A substitutional W impurity at the In site paired with a Zn antisite on the Ga site in InGaZnO4 (IGZO) (space group P2/m, monoclinic) (Ga and Zn ordered in rows, charge +1, spin 1/2, on the In site with 6 O at a mean 2.19 Å, about C1 symmetry, nucleus: W with 6 O at 1.87 to 2.07 Å, part of the defect and with the most spin) was studied in PBEsol on HSE06 geometries (remark: transition-metal guests' couplings missed their lab check; much of the isotropic part may be the PAW potential's error; the PAW potential made test molecules' isotropic parts too large; the orbital term is left out, and may be large; the isotropic part lacks core polarization), where its isotropic ¹⁸³W hyperfine coupling a equals -32.8 MHz.
W on Hf's site next to a vacancy of O in HfZrO4 (space group Pc) (polar orthorhombic phase, Hf and Zr in alternate (001) planes, charge +3, spin 1/2, on the O site with 2 Hf and 2 Zr at a mean 2.19 Å, about C1 symmetry, nucleus: W with 6 O at 1.81 to 2.13 Å, part of the defect and with the most spin) was studied in HSE06 (remark: transition-metal guests' couplings missed their lab check; much of the isotropic part may be the PAW potential's error; the PAW potential made test molecules' isotropic parts too large; the orbital term is left out, and may be large; the isotropic part lacks core polarization; in a test radical the isotropic part was over 25% off the all-electron value), where its isotropic ¹⁸³W hyperfine coupling a equals -154 MHz.